Calculated properties

When Sn at the Rh Σ11 (113) symmetric tilt GB with [1-10] tilt axis (fcc) (one solute per 0.84 nm² of GB, occupying the most loosely packed Rh site) is calculated with r2SCAN meta-GGA (remark: this method missed its lab check), the segregation energy from a substitutional site in bulk Rh (negative if bound) is -0.29 eV. We ran DFT (PBEsol) on Ni at the coincidence interface of Rh(111) with Ti-terminated TiN(111) (one solute atom per 1.00 nm², matched at 16:13 surface cells, rotated by 13.9°, TiN strained by -0.4% and -0.4%) (remark: not checked against measurements; an idealized interface, with no sites tried inside the TiN) and found that its segregation energy from a substitutional site in bulk Rh (negative if bound) (most stable site) is -0.22 eV.